## AgZnInTe2Se (P1)
HISS results
remark: doubtful
hole conductivity effective mass (directional harmonic mean): 0.290 m0

## ordered ZrCuAgIn0.5Al0.5 (#115)
HSE06 results
remark: doubtful: the k-mesh, or the interpolation on it, may be too coarse
density of states within about 0.2 eV of the Fermi energy: 0.327 states/eV per atom

## Ga4CdP4Se (#160), +0.5% uniaxial strain parallel to [0001]
GW (G0W0 from PBE) results
theoretical minimum direct band gap: 2.045 eV

## iron disilicide (#123), under biaxial strain of -2.4% in the (001) plane
PBEsol results
density of states within about 0.2 eV of the Fermi energy: 0.366 states/eV per atom
mean Fermi speed: 2.798 10⁵ m/s
strain energy: 18.90 meV/atom
mean in-plane stress σ_∥ (positive = tensile): -10.76 GPa

## ordered AgInS1.5Se0.5 (#5)
PBEsol results
E_form: -0.42 eV atom⁻¹

## ordered Mg0.25Zn0.75O (#115)
LDA results
cell volume per atom: 11.3 A^3/atom

## PbAg2SiTe4 (#121), constrained to the Ag2CdSiTe4 lattice
vdW-DF-cx results
theoretical minimum direct band gap: 0.899 eV

## HgZn4SeTe4 (Cm), +1.5% biaxial strain in the (001) plane
PET-OMAD-S (machine-learned potential) results
softest optical mode frequency at q = 0 (negative if unstable): 25.88 cm^-1

## InSb3SSe5 (#8)
rVV10 results
maximum phonon frequency at Γ (simulation cell): 200.9 cm^-1

## Ti3TaNi2 (Fmm2)
EAM (force field) results
remark: without LO-TO splitting
maximum zone-center phonon frequency (no LO-TO splitting): 332 cm^-1

## V4NiGa (Cmmm)
HISS results
cell volume per atom: 12.8 A^3/atom

## HfTiSb (#107)
MACE-MPA-0 (machine-learned potential) results
elastic stiffness c44: 82.76 GPa
ν_H: 0.280
longitudinal acoustic velocity (polycrystalline average): 4.801 km/s
transverse wave speed c_T in a polycrystalline solid: 2.652 km/s
Θ_D (elastic): 325.7 K

## CsRb2KS2 (P-4m2)
BLYP results
remark: doubtful
hole conductivity effective mass (directional harmonic mean): 2.775 m0

## ordered ScAl0.25Ga0.75 (#8)
r²SCAN results
theoretical VBM–CBM gap: 0.00 eV

## ZrCu2Cl6 (#148)
revPBE0 results
theoretical minimum direct band gap: 3.921 eV

## ZnBa2F6 (#164), +0.75% uniaxial strain parallel to [0001]
PBEsol results
strain energy: 0.201 meV/atom
σ_uniaxial (tensile > 0): 0.601 GPa

## CuSrLiCl5F (#1)
HSE06 results
magnetization M: 0.22 Bohr magnetons per atom

## Lu2TiO5 (C2/c)
WC results
remark: doubtful
hole conductivity effective mass (directional harmonic mean): 3.082 m0

## K5H4Cl (#71)
HSE06 results
softest optical mode frequency at q = 0 (negative if unstable): 42.14 cm^-1

## Ga2Zn2MgBa (#164)
HSE06 results
softest optical mode frequency at q = 0 (negative if unstable): 53.52 cm^-1

## LaGeAl3 (#107)
PET-MAD-S 1.6 (machine-learned potential) results
softest optical mode frequency at q = 0 (negative if unstable): 80.80 cm^-1

## Al5As3Bi2 (#160)
PBE0 results
theoretical minimum direct band gap: 1.159 eV

## Zn2Au2LaMg (#164)
HSE12 results
theoretical VBM–CBM gap: 0.00 eV

## ordered Mg0.25Hg0.75Se (#215)
r²SCAN results
mean κ_lat (T = 300 K): 0.641 W/m-K
lattice thermal conductivity (κ_xx + κ_yy + κ_zz)/3 at 300 K with one isotope per element: 0.641 W/m-K